First-principles data

DFT-PBE predicts that orthorhombic Ga₂YSr (space group Pmmn) has an average volume per atom of 28 A^3/atom.